| crystal | case | method | remark | result |
|---|---|---|---|---|
| α-cristobalite SiO2(101) with 4.9 single silanols per nm² | reaction O-InEt2* + NH3 → O-InEt(NH2)* + C2H6 (co-reactant's ligand exchange; following O-H* + InEt3 → O-InEt2* + C2H6; the grafted In is bonded to one O and one OH of the surface), 1.63 nm² cell | transition-state theory on HSE06-D3(BJ)//r2SCAN+rVV10 | r2SCAN+rVV10 missed its lab check on barriers; a lower path may exist | log10 surface reaction rate constant (s⁻¹, from the adsorbed state, 300 °C) 3.1; log10 surface reaction rate constant (s⁻¹, from the adsorbed state, 400 °C) 4.6 |
| (001)-(2×1) surface of Ge, clean away from the reaction site | reaction AsH* → As* + H* (decomposition of an adsorbed fragment; the group's H moves to a surface Ge atom that is two bonds from its site) bridging the two atoms of one dimer (Ge and Ge), periodic surface cell, 2.56 nm² | transition-state theory on r2SCAN+rVV10 | this method missed its lab check on barriers | log10(k/s⁻¹) at 300 °C 4.0; log10(k/s⁻¹) at 400 °C 5.3; log10(k/s⁻¹) at 500 °C 6.3 |